First-principles data

[r²SCAN] LaNi2In (P6_3/mmc), (11-20)-oriented surface, film thickness 11.0 Å: avg. NN distance r_NN = 2.553 angstrom, film thickness (nucleus to nucleus) = 9.411 angstrom, min. internuclear distance = 2.439 angstrom